BaLaNO in #160, -0.8% biaxial strain in the (0001) plane / r2SCAN / electron band mass: 0.63 m_e
HfCrN in P4/nmm, -1% uniaxial strain along [001] / PBEsol+DMFT / calculated VBM–CBM gap: 0.00 eV
ilmenite-type MgGeO3 in #148, -0.5% uniaxial strain along [1-100] / HSE06+BSE / index of refraction n at a wavelength of 589 nm accounting for electron-hole attraction: 1.897 [expt.: unstrained MgGeO3 (phase not stated): refractive index 1.741 (at 589 nm, least principal value)]
C6H18N8O6S2 in P-1, -3.6% biaxial strain in the (001) plane / rVV10 / strain energy: 3.015 meV atom⁻¹ / direction-averaged in-plane stress σ_ip (positive for tension): -1.579 GPa
Ba3MnSb2O6 in #164, at 6 GPa / LDA / net spin moment: 0.36 μB/atom
ReAgF6 in R-3 / PBEsol / DOS near E_F (about ±0.2 eV): 0.842 states/eV per atom / spin polarization P close to the Fermi level: 100 % / highest spin moment of any atom: 1.638 Bohr magnetons
CrH3 in #221 / r2SCAN / atomic volume: 5.3 Å³ per atom
VPt3 in #194, spins ferromagnetic / PBEsol / calculated VBM–CBM gap: 0.00 eV
RbKHgSb in #186 / r2SCAN / DOS near E_F (about ±0.2 eV): 0.592 states/eV per atom / ΔE relative to P-6m2: -1.28 meV atom⁻¹
V5Se2 in #139, +4.5% shear strain between [100] and [001] / HSE06+D3(BJ) / DOS near E_F (about ±0.2 eV): 0.531 states/eV per atom
Pt4Te in #114 / PBEsol (remark: doubtful: the average over energy may be far from the value at the Fermi level itself, and can even change the other way) / DOS near E_F (about ±0.2 eV): 0.516 states/eV per atom
Fe2Co5Ni5 in #12, +1% biaxial strain in the (010) plane, other dimensions held / PBEsol / net spin moment: 1.38 μB/atom